Ni5RhTaW (space group No. 38); HSE06 hybrid DFT; N(E) within ~0.2 eV of EF: 0.316 states/eV per atom